Task: estimate the Stillinger-Weber (force field) result for Zn3S2Te [P3m1].
Answer: lowest optical-branch frequency at the BZ center (negative for an imaginary mode) 68.46 cm-1

Task: estimate the r2SCAN meta-GGA result for Ta2ZnAl [Amm2].
Answer: N(E) within ~0.4 eV of E_F 0.422 states/eV per atom

Task: estimate the optB86b-vdW result for rhombohedral Hg1 Pb2 S5 Sn2 [No. 166] (remark: doubtful: it includes the strain energy of another functional's geometry).
Answer: formation energy per atom -0.5 eV atom⁻¹

Task: estimate the DFT (PBEsol) result for rhombohedral Mo1 O6 Ta1 V2 [No. 146] (at a pressure of 5 GPa) (remark: doubtful: it relaxed to a cell whose proportions differ from the given one's by over 8%).
Answer: net spin moment 0.3 Bohr magnetons per atom

Q: What does HSE06 hybrid DFT give for HfAg2 [P4/nmm] (at 2.5 GPa) (remark: doubtful)?
A: The N(E) within ~0.2 eV of E_F is 0.218 states/eV per atom.

Q: What does DD-RSH-CAM give for tetragonal Se2 Sn1 [No. 122] (under uniaxial strain of -3% in the [110] direction)?
A: The calculated E_gap is 2.6 eV.
Measurements on unstrained Se2 Sn1 (P-3m1) find a band gap of 1.03 eV.

Task: estimate the GW (G0W0@r2SCAN) result for CuGeF6 [P-1].
Answer: calculated E_gap 5.6 eV

Task: estimate the PET-MAD-S 1.6 (machine-learned potential) result for rhombohedral Br6 Ni1 Sr1 [No. 166].
Answer: elastic stiffness coefficient c44 20.69 GPa, Poisson's ratio (Voigt–Reuss–Hill average) 0.321, polycrystalline longitudinal sound velocity 2.477 km/s, transverse elastic wave velocity in the polycrystal 1.272 km/s and Debye characteristic temperature from elastic data 136.9 K

Q: What does EAM (force field) give for tetragonal Ag1 Pd4 Pt4 [No. 139]?
A: The VRH shear modulus G is 59.29 GPa, the modulus of elasticity (Hill average) is 163.9 GPa, the elastic stiffness coefficient c11 is 314.8 GPa, the elastic stiffness coefficient c12 is 165.3 GPa, the elastic stiffness coefficient c13 is 209.7 GPa and the elastic stiffness coefficient c33 is 295.7 GPa.

Q: What does HSE06 hybrid DFT give for Al3AsSb2 [I-4m2] (+1.5% uniaxial strain along [001])?
A: The calculated E_gap is 1.6 eV.

Task: estimate the HSE06 hybrid DFT result for cubic Ir1 Na1 O6 Rb2 [No. 225].
Answer: calculated smallest direct gap 1.348 eV and median optical excitation energy 2.993 eV

Q: What does HSEsol+SOC give for hexagonal Al2 Y1 [No. 194]?
A: The V/N is 20 A^3/atom.

Task: estimate the PET-OMat-S (machine-learned potential) result for tetragonal ordered Hg₀.₅Zn₀.₅SnSb₂ [No. 82].
Answer: V/N 35 A^3/atom

Q: What does r2SCAN meta-GGA give for triclinic Al1 O5 S1 Sb1 Zn2 [No. 1] (using the ScZn₂SbSO₅ cell parameters) (remark: without LO-TO splitting)?
A: The highest Γ-point phonon frequency is 594 cm-1.

Task: estimate the SevenNet-0 (machine-learned potential) result for hexagonal P1 Pt1 Sr1 [No. 187].
Answer: formation energy per atom -1.1 eV atom⁻¹

Q: What does DFT (PBEsol) give for Ni3Sn [P63/mmc] (+1.6% biaxial strain in the (0001) plane, other dimensions held) (remark: without LO-TO splitting)?
A: The highest Γ-point phonon frequency is 263 cm-1.

Q: What does r2SCAN+rVV10 give for orthorhombic Nb1 Si1 Ta2 [No. 40] (under biaxial strain of +1% in the (010) plane)?
A: The calculated E_gap is 0.0 eV.

Q: What does r2SCAN+SOC give for rhombohedral N6 Nb2 Ta3 Ti1 [No. 155]?
A: The V/N is 10 A^3/atom.

Q: What does DFT-LDA give for CsCdSbCl6 [P312]?
A: The calculated smallest direct gap is 3.418 eV.

Task: estimate the HSE06 hybrid DFT result for orthorhombic P2 Si1 Ta1 [No. 38].
Answer: calculated E_gap 0.0 eV

Q: What does HSE06 hybrid DFT give for ScTiFe4 [F-43m] (remark: doubtful)?
A: The N(E) within ~0.4 eV of E_F is 0.202 states/eV per atom, the degree of spin polarisation around E_F is 18.90 % and the maximum atom-resolved spin moment is 2.753 μ_B.

Q: What does HSE06 hybrid DFT give for tetragonal Ba1 F1 Ge1 Sc1 [No. 129] (using the BaAlGeF cell parameters) (remark: without LO-TO splitting)?
A: The highest Γ-point phonon frequency is 311 cm-1.

Q: What does DFT-LDA give for triclinic Al1 Ga1 Mg1 S2 Se1 Te1 [No. 1] (under biaxial strain of -1.6% in the (001) plane)?
A: The calculated E_gap is 2.0 eV.

Q: What does r2SCAN meta-GGA give for Ba2SrIn2As4 [C2/m]?
A: The hole effective mass m_h* harmonically averaged over directions is 0.618 mₑ.

Task: estimate the DFT (PBEsol) result for tetragonal Hf1 Sb1 Zn2 [No. 119].
Answer: V/N 18 A^3/atom

Task: estimate the r2SCAN meta-GGA result for trigonal In7 Sn2 [No. 162] (under biaxial strain of -0.8% in the (112̄0) plane) (remark: doubtful).
Answer: N(E) within ~0.2 eV of E_F 0.439 states/eV per atom

Q: What does DFT (PBEsol) give for CaMg2Te3 [Immm]?
A: The calculated density is 4.728 g/cm³, the average nearest-neighbor distance is 2.956 Å, the unit-cell edge length a is 4.255 Å, the lattice parameter b is 6.086 Å, the c-axis length is 12.79 Å and the average distance from the Te site to its 6 nearest neighbors is 3.024 Å.

Q: What does LAK give for Y2InN [P63/mmc] (remark: doubtful: it includes the strain energy of another functional's geometry)?
A: The formation energy per atom is -1.1 eV atom⁻¹.

Q: What does WC give for BaAu2PbTe4 [I222] (remark: doubtful: it relaxed to a cell whose proportions differ from the given one's by over 8%)?
A: The formation energy per atom is -0.4 eV atom⁻¹.

Task: estimate the HSE06 hybrid DFT result for Zn2HgSTe2 [Imm2] (on the lattice of Cd2HgSTe2).
Answer: calculated E_gap 0.7 eV

Q: What does DFT (PBEsol) give for monoclinic C1 P2 Rb2 [No. 12] (remark: doubtful)?
A: The hole effective mass m_h* harmonically averaged over directions is 1.263 mₑ.

Q: What does B3LYP+SOC give for monoclinic B1 S3 Sc1 [No. 12]?
A: The calculated smallest direct gap is 2.764 eV.